DFT results

| crystal | symmetry | system | functional | remark | result |
|---|---|---|---|---|---|
| Na2CdGeSe2Te2 | Fmm2 | - | OFR2 | doubtful: the gap is so narrow that the bands may be inverted | directionally averaged hole effective mass (harmonic mean) 0.801 mₑ |
| LaAlTiO₅ | C2/c, No. 15 | (001)-plane biaxial strain: +1.5% | DFT-r2SCAN | doubtful | directionally averaged hole effective mass (harmonic mean) 3.976 mₑ |
| Li₂HgSiSe₄ | I4̄2m, No. 121 | - | vdW-DF2 | - | directionally averaged hole effective mass (harmonic mean) 1.323 mₑ; G_Hill 14.49 GPa; E_Hill 37.64 GPa; second-order elastic constant C11 46.60 GPa; second-order elastic constant C12 27.20 GPa |
| Pb₃Be₂S₅ | C2/m, No. 12 | - | mBJ | - | directionally averaged hole effective mass (harmonic mean) 0.534 mₑ |
| SnGeSe₂ | Pmn2₁, No. 31 | ε_[100] = +0.5%, uniaxial | r²SCAN+rVV10 | - | directionally averaged hole effective mass (harmonic mean) 0.274 mₑ; strain energy 0.101 meV per atom; uniaxial stress (tension positive) 0.267 GPa |
| davemaoite (monocalcium silicate) | Pm3̄m, No. 221 | (001)-plane biaxial strain: -2.25% | AM05 | doubtful | directionally averaged hole effective mass (harmonic mean) 0.870 mₑ |
| GaAl₃P₂Sb₂ | Amm2, No. 38 | -3% [001] uniaxial strain, lateral dimensions fixed | r²SCAN+D3(BJ) | - | directionally averaged hole effective mass (harmonic mean) 0.249 mₑ; strain energy 7.626 meV per atom; uniaxial stress (tension positive) -3.386 GPa |
| Cu₂C₂N₂TeSe | P3m1, No. 156 | - | DFT-PBEsol | - | directionally averaged hole effective mass (harmonic mean) 0.413 mₑ |
| Ba₂PbTe₃ | P3̄m1, No. 164 | (0001)-plane biaxial strain: -1% | DFT-r2SCAN | - | directionally averaged hole effective mass (harmonic mean) 0.570 mₑ; strain energy 1.346 meV per atom; average in-plane normal stress (+ tensile, − compressive) -0.486 GPa |
| monoclinic tetrabromomethane | C2/c, No. 15 | at 2 GPa | DFT (LDA) | - | directionally averaged hole effective mass (harmonic mean) 4.655 mₑ |
| C6Br4O6Ru2 | C2/m | - | rVV10 | doubtful | directionally averaged hole effective mass (harmonic mean) 5.435 mₑ |
| Li7TaO6 | R3 | +1% biaxial strain in the (10-10) plane | GLLB-SC | - | directionally averaged hole effective mass (harmonic mean) 1.480 mₑ |
| Li₃NbS₂Se₂ | Cmm2, No. 35 | (100)-plane biaxial strain: -0.8% | SCAN | doubtful | directionally averaged hole effective mass (harmonic mean) 1.893 mₑ |
| ScSbSe₃ | - | 2D form, biaxial strain ε_∥ = +1.6% | LAK | - | directionally averaged hole effective mass (harmonic mean) 0.459 mₑ; strain energy 4.392 meV per atom; mean in-plane 2D stress (positive = tensile) 1.637 N/m |
| carbon diselenide (CSe₂) | P4₂/mnm, No. 136 | - | HSEsol | doubtful | directionally averaged hole effective mass (harmonic mean) 0.845 mₑ |
| ZnCdSn₂O₆ | R3, No. 146 | - | DFT-r2SCAN | - | directionally averaged hole effective mass (harmonic mean) 2.119 mₑ |